Within PBEsol, lead replacing magnesium in eta-MgZn2 (1-in-12 replacement) is found to have an electronic DOS in a window of about ±0.4 eV centered on the Fermi energy of 0.274 states/eV per atom.
sidorenkite (Na3MnCPO7) was studied in HSE06, where its computed band-gap energy equals 4.48 eV.
Within LDA, GaAlN2(11-20) (P3m1) (thickness t = 6.2 Å) is found to have an ionisation energy of 6.08 eV.
Ge7Si (R3) was studied in LDA, where its unit cell dimension a equals 9.667 Å and its cell length c equals 5.937 Å.